Computed values

gas-phase reaction SiCl4(PH3) → SiCl4 + PH3 by PBE0-D3(BJ) (remark: a ligand is only loosely held) => Si-P bond length to the leaving ligand in the reactant 4.159 angstrom, summed Wiberg-Mayer bond order to the departing ligand 0.00, net Bader charge on the leaving group in the reactant 0.01 e, electronic dissociation energy to unrelaxed fragments 9 kJ mol⁻¹